DFT results

## NaZnP [P4/nmm], P vacancy (VP)
r2SCAN with HSE06 band edges results
remark: further charges may be stable
zero-phonon line for hole capture in charge state 0: 1.22 eV
reorganization energy for hole capture by the q = 0 defect: 0.31 eV
average phonon energy for hole capture in charge state 0: 24 meV
S (Huang–Rhys, lower bound) for h⁺ capture at q = 0: 12.8
classical barrier for nonradiative hole capture in charge state 0: 0.68 eV
peak emission energy E<sub>em</sub> for hole capture at charge 0 (if radiative): 0.92 eV

## YAl<sub>3</sub>N<sub>4</sub> [Cm], native N interstitial (N<sub>i</sub>)
r2SCAN with HSE06 band edges results
zero-phonon line for hole capture in charge state -1: 2.03 eV
reorganization energy for hole capture by the q = -1 defect: 0.78 eV
average phonon energy for hole capture in charge state -1: 70 meV
S (Huang–Rhys, lower bound) for h⁺ capture at q = -1: 11.1
classical barrier for nonradiative hole capture in charge state -1: 0.50 eV
peak emission energy E<sub>em</sub> for hole capture at charge -1 (if radiative): 1.25 eV